Simulation summary

We ran the study of adsorption in HSE06+D4 (starting from r2SCAN's structures) on the orthorhombic MgAu2 (131) surface (space group Cmcm) and found that its E_ads(H) from HSE06+D4 is -0.08 eV, its ΔE_ads(CO) at the HSE06-D4 level is -0.37 eV and its E_ads(H) − E_ads(CO) (HSE06+D4) is 0.29 eV.
We ran the study of adsorption in HSE06+D4 (starting from r2SCAN's structures) on the cubic Hf2TcRu (110) surface (space group Fm-3m) and found that its E_ads(H) from HSE06+D4 is -1.42 eV.
When the (011) surface of SnGe3O8 (space group Immm) is calculated with the study of adsorption in HSE06+D4 (starting from r2SCAN's structures), the E_ads(H) from HSE06+D4 is 0.076 eV.
We ran the study of adsorption in HSE06+D4 (starting from r2SCAN's structures) on the monoclinic Hf5Sn2 (31-1) surface (space group C2/m) and found that its E_ads(H) from HSE06+D4 is -1.456 eV.